Computed values

Crystal & Symmetry & Case & Theory & Remark & Result \\
\hline
LaCuZnGa2 & I-4m2 & - & r2SCAN & - & density of states N(E) averaged over approximately E$_{F}$ ± 0.4 eV 0.402 states/eV per atom \\
Pt3 V1 & P6$_{3}$/mmc & Au$_{Pt}$ defect, 1 in 18 & HISS & doubtful: the cells may be in different spin or electronic states, so their differences needn't come from the stated change & density of states N(E) averaged over approximately E$_{F}$ ± 0.4 eV 0.459 states/eV per atom; spin polarisation of the electronic states near the Fermi level 26.00 %; total magnetic moment per cell 9.437 Bohr magnetons; highest spin moment of any atom 1.958 Bohr magnetons \\